Calculated properties

Q: What does PBEsol on r²SCAN+rVV10 geometries give for a shorted capacitor of polar (Pca21) ZrO2 (001) between Mo(110) electrodes (8 cation planes thick, bcc Mo strained to fit the film, abrupt single-domain model, polarization counted from cubic fluorite, with 1/2 O removed and 1/2 N added for each outermost cation at its top interface, polarized toward the top interface) (remark: the same calculation in HSE06 missed its lab check)?
A: The EC − EF at the interface that the polarisation points away from is 1.12 eV, the n-type Schottky barrier with polarisation pointing towards the interface is 0.51 eV, the depth of the valence-band maximum below the electrode Fermi level (P away from the interface) is 2.75 eV and the hole barrier height for polarization directed toward the interface is 3.36 eV.